First-principles data

At the r²SCAN level, a Zn atom (bonded to 4 O; 2.88 Å from the defect) at interstitial H (charge -1; as H on metal; nearest metals Zn at 1.7 Å, In at 2.1 Å, Zn at 2.9 Å, In at 2.9 Å and Ga at 3.3 Å) in amorphous InGaZnO4 of low density (4.75 g/cm³) (remark: such values missed their lab check; a learned potential made the glass; usually not the lowest form at this charge) shows a quadrupole coupling C_Q of ⁶⁷Zn of 30.2 MHz and a field-gradient asymmetry η of 0.30.